Calculated properties

hydroxylated α-cristobalite SiO2(101) (single silanols, 4.9 OH/nm²), band of the O-H stretch of OH bonded to Si (one mode per cell) at the reacting site before the step O-SiMe3* + SiH2Cl2 → O-SiH2Cl* + SiMe3Cl (earlier: SiMe3(NMe2) binds at O-H and loses NMe2 as HNMe2), cell covering 1.6 square nanometres by rev-vdW-DF2 (remark: not checked against measurements) => infrared intensity (per cell, field normal to the surface) 27 km/mol
β-Si3N4(0001) with 6.0 NH2 and 6.0 NH per nm², band of the antisymmetric N-H stretch of NH2 bonded to Hf (one mode per cell) at the reacting site before the step N-HfCl2(NH2)* + NH3 → N-HfCl(NH2)2* + HCl (earlier: HfCl4 binds at N-H and loses Cl as HCl, then NH3 replaces the grafted group's Cl with NH2, releasing HCl), 1.5 nm² cell by PBEsol (remark: not checked against measurements) => infrared intensity (per cell, field normal to the surface) 0.2 km/mol